CuGaSi (copper gallium silicide) (P4/nmm, no. 129), (001) in-plane biaxial strain of -4.5% / GGA-PBE / strain normal to the (001) plane: 7.375 %